Computed values

α-Al2O3 in R-3c, Be on Al's site, charge +2, spin 3/2, about C3 symmetry, nucleus: Al with 6 O at 1.83 to 2.00 Å, 1.9 Å from the atom with the most spin, mean of 3 alike / HSE06 (remark: the isotropic part lacks core polarization) / principal ²⁷Al hyperfine coupling of smallest magnitude -7.31 MHz / aluminum-27 A-tensor principal value ranked second by magnitude -8.56 MHz / largest-magnitude principal component of A(²⁷Al) -8.93 MHz
aluminum arsenide AlAs in F-43m, in shear on (111) along [-1-12], other stresses relaxed / PBEsol (remark: not checked against measurements; in r2SCAN an instability sets in before the peak) / engineering shear strain at peak shear stress 28 %